ScAlO3 (R-3c)
functional: DFT (PBE)
formation enthalpy: -3.15 eV atom⁻¹

Zn3SSeTe (P3m1)
functional: revPBE
remark: doubtful: it includes the strain energy of another functional's geometry
formation enthalpy: -0.58 eV atom⁻¹

ordered Na0.5Li0.5LuO2 (I-4m2)
functional: rSCAN
remark: doubtful: it includes the strain energy of another functional's geometry
formation enthalpy: -3.10 eV atom⁻¹

Mg4Mn12CdGa12 (I-43m)
functional: DFT (PBE)
formation enthalpy: 0.00 eV atom⁻¹